Simulation summary

HfZr2Ni4Si4 (space group Immm); DFT (r2SCAN); plasma frequency 1.99 eV; v_F,rms 2.94 ×10⁵ m/s; ρ_0λ product 45.9 ×10⁻¹⁶ Ω m²; min. plasma freq. 1.26 eV; max. plasma freq. 2.37 eV; resistivity–mean free path product along the best axis 35.7 ×10⁻¹⁶ Ω m²